crystal, space group, theory, elastic constant C33 [GPa], elastic constant C44 [GPa], Poisson's ratio (Hill average), longitudinal speed of sound in a polycrystal [km/s], transverse speed of sound in a polycrystal [km/s], elastic Debye temperature [K], observed
Al2O3, P63/mmc, DFT-r2SCAN, 422.9, 154.4, 0.283, 10.31, 5.666, 903.5, "Al2O3 (R-3c): Poisson's ratio 0.25 (engineering ceramic); Al2O3 (phase not stated): transverse speed of sound 6163 m/s, or 6.163 km/s (ceramic); Al2O3 (sapphire, R-3c): longitudinal speed of sound 11.1 km/s (single crystal), Debye temperature 1010 K"
Ti2Te, P63/mmc, DFT-r2SCAN, 218.7, 76.09, 0.255, 5.343, 3.064, 372.3, -
PbAgTeF, P4/nmm, DFT-r2SCAN, 66.37, 20.24, 0.344, 3.126, 1.526, 180.4, -
Ca3Al3Ge2NbO14, P321, DFT-PBEsol, 234.9, 42.96, 0.340, 6.317, 3.112, 453.0, -